According to transition-state theory with Eckart tunneling on ωB97M-V//ωB97X-D3(BJ), the oxidative addition reaction IrCl(CO)3 + CH4 → IrH(CH3)Cl(CO)3 in the gas phase (remark: this method missed its lab check on rates; may be far slower at low pressure) has a log₁₀ of the rate coefficient in cm³ molecule⁻¹ s⁻¹ at 100 °C in the high-pressure limit of -32.3, a log₁₀ of the rate coefficient in cm³ molecule⁻¹ s⁻¹ at 200 °C in the high-pressure limit of -28.2, a log₁₀ of the rate coefficient in cm³ molecule⁻¹ s⁻¹ at 300 °C in the high-pressure limit of -25.4 and a log₁₀ of the rate coefficient in cm³ molecule⁻¹ s⁻¹ at 400 °C in the high-pressure limit of -23.4.